compound; space group; system; functional; remark; result
La₃Sn₄Ge₂; C2/m, No. 12; -; DFT-PBEsol; without LO-TO splitting; highest Γ-point phonon frequency 178 cm^-1
Ti₄CoNi₃Si₄; Pm, No. 6; -4.5% axial strain along [010] at fixed cross-section; mBEEF; -; computed energy band gap 0.00 eV
Ni₂CuAl; P2/m, No. 10; -; DFT (LDA); doubtful; mean magnitude of the group velocity on the Fermi surface 3.227 10⁵ m/s
Hf₄CrN₄; I4/m, No. 87; -; DFT-r2SCAN; -; magnetic moment 0.16 μ_B/atom